First-principles data

Calculations on the reaction [C4H9S]* + HfCp(OMe)3 → OMe* + [C4H9S]Hf(C5H5)(OMe)2 (HfCp(OMe)3 = (cyclopentadienyl)trimethoxohafnium) at a full inhibitor layer of butanethiol (bound by BuSH + OH* → C4H9S* + H2O; 3.3 per nm²) on amorphous HfO2 with 6.7 OH per nm² (1.19 nm² cell, gas at 10 Pa) with transition-state theory on HSE06-D3(BJ)//r2SCAN+rVV10 (remark: not checked against measurements; from a constrained structure, not a true saddle; in the adsorbed product the ligand only bridges to the surface; one patch of a glass that a learned potential made; with estimated vibrations) yield a log10 of the net rate per site in s⁻¹, ignoring competing reactions (150 °C) of -2.9, a log10 of the net rate per site in s⁻¹, ignoring competing reactions (250 °C) of -3.8 and a log10 of the net rate per site in s⁻¹, ignoring competing reactions (350 °C) of -4.3.
Calculations on the reaction [C4H7O2]* + MoO2Cl2 → Cl* + [C4H7O2]MoO2Cl* at a full inhibitor layer of butanoic acid (bound by nPrCOOH → C4H7O2* + ½ H2; 5.6 per nm²), less one molecule per cell, on bare TiN(100) slab (1.78 nm² surface unit cell, gas-phase pressure of 10 Pa) with transition-state theory on optB88-vdW//r2SCAN+rVV10 (remark: not checked against measurements; from a constrained structure, not a true saddle; in the adsorbed product the ligand only bridges to the surface; no saddle was found; the adsorbed precursor is ionized, so this holds only at about one per cell; the product can fall back, so it assumes a further step that takes 1 s; with estimated vibrations) yield a log10 of the net rate per site in s⁻¹, ignoring competing reactions (250 °C) of 1.9, a log10 of the net rate per site in s⁻¹, ignoring competing reactions (400 °C) of -1.9 and a log10 of the net rate per site in s⁻¹, ignoring competing reactions (550 °C) of -4.3.
Calculations on the reaction Mo(CO)5* + H2 → Mo(CO)4(H2)* + CO on methylated amorphous SiO2 (a model of SiOCH), with 2.8 Si-CH3 and 1.4 OH per nm², carrying the product of Mo(CO)6 → Mo(CO)5* + CO (1.45 nm² cell, gas at 10 Pa) with transition-state theory on rev-vdW-DF2//r2SCAN+rVV10 (remark: not checked against measurements; one patch of a glass that a learned potential made; the ligand could probably leave far faster unaided; the slab may have a lower form) yield a log10 of the net rate per site in s⁻¹, ignoring competing reactions (150 °C) of -9.3, a log10 of the net rate per site in s⁻¹, ignoring competing reactions (250 °C) of -6.2, a log10 of the net rate per site in s⁻¹, ignoring competing reactions (350 °C) of -4.2 and a log10 of the net rate per site in s⁻¹, ignoring competing reactions (450 °C) of -2.7.